{"formula": "(001)-oriented polar orthorhombic HfO2 (space group Pca2_1) between short-circuited (110)-oriented molybdenum electrodes", "case": "8 cation planes thick, bcc Mo strained to fit the film, abrupt single-domain model, polarization counted from cubic fluorite, with 1/2 H added for each outermost cation at its top interface", "xc": "RPBE on r2SCAN+rVV10 geometries", "remark": "not checked against measurements", "difference between the polarities in the two interfaces' mean electron barrier (polarized up minus down) [eV]": 0.01, "energy difference between the polarities (polarized up minus down) [J/m²]": -0.09}
{"formula": "(001)-oriented polar orthorhombic ZrO2 (space group Pca2_1) between short-circuited (110)-oriented molybdenum electrodes", "case": "8 cation planes thick, bcc Mo strained to fit the film, abrupt single-domain model, polarization counted from cubic fluorite, with 1/2 H added for each outermost cation at its top interface", "xc": "PBEsol on r2SCAN+rVV10 geometries", "remark": "not checked against measurements", "difference between the polarities in the two interfaces' mean electron barrier (polarized up minus down) [eV]": -0.10, "energy difference between the polarities (polarized up minus down) [J/m²]": -0.14}
{"formula": "Mo(110)/w-Al0.67Sc0.33N(0001)/Mo(110) capacitor in short circuit", "case": "8 cation planes thick, ordered alloy with zigzag chains of the rarer cation, bcc Mo strained to fit the film, single domain, with 1/3 F added for each outermost cation at its top interface", "xc": "RPBE on r2SCAN+rVV10 geometries", "remark": "not checked against measurements; an interface reacted", "difference between the polarities in the two interfaces' mean electron barrier (polarized up minus down) [eV]": -0.04, "energy difference between the polarities (polarized up minus down) [J/m²]": -0.29}
{"formula": "(001)-oriented polar orthorhombic Hf0.5Zr0.5O2 (space group Pca2_1) between short-circuited (110)-oriented molybdenum electrodes", "case": "8 cation planes thick, ordered alloy, bcc Mo strained to fit the film, abrupt single-domain model, polarization counted from cubic fluorite, with Mg in place of all the outermost cations and 1 O removed for each outermost cation at its top interface", "xc": "LDA on r2SCAN+rVV10 geometries", "remark": "not checked against measurements", "difference between the polarities in the two interfaces' mean electron barrier (polarized up minus down) [eV]": 0.06, "energy difference between the polarities (polarized up minus down) [J/m²]": -0.34}
{"formula": "capacitor at V = 0 (film: wurtzite AlN (0001), both electrodes: TiN (111) with Ti termination)", "case": "8 cation planes thick, rock-salt TiN strained to fit the film, abrupt single-domain model, with 1 N added for each outermost cation at its top interface", "xc": "TASK on r2SCAN+rVV10 geometries", "remark": "not checked against measurements; an electrode reconstructed", "difference between the polarities in the two interfaces' mean electron barrier (polarized up minus down) [eV]": -0.72}
{"formula": "(111)-oriented polar orthorhombic Hf0.5Zr0.5O2 (space group Pca2_1) between short-circuited (0001)-oriented ruthenium electrodes", "case": "6 cation planes thick, ordered alloy, hcp Ru strained to fit the film, abrupt single-domain model, polarization counted from cubic fluorite, with Hf in place of all the outermost cations at its top interface", "xc": "LDA on r2SCAN+rVV10 geometries", "remark": "not checked against measurements", "difference between the polarities in the two interfaces' mean electron barrier (polarized up minus down) [eV]": -0.02, "energy difference between the polarities (polarized up minus down) [J/m²]": -0.01}
{"formula": "(111)-oriented polar orthorhombic HfO2 (space group Pca2_1) between short-circuited (0001)-oriented ruthenium electrodes", "case": "6 cation planes thick, hcp Ru strained to fit the film, abrupt single-domain model, polarization counted from cubic fluorite, with 1 O added for each outermost cation at its top interface", "xc": "PBEsol on r2SCAN+rVV10 geometries", "remark": "not checked against measurements", "difference between the polarities in the two interfaces' mean electron barrier (polarized up minus down) [eV]": -0.04, "energy difference between the polarities (polarized up minus down) [J/m²]": -0.48}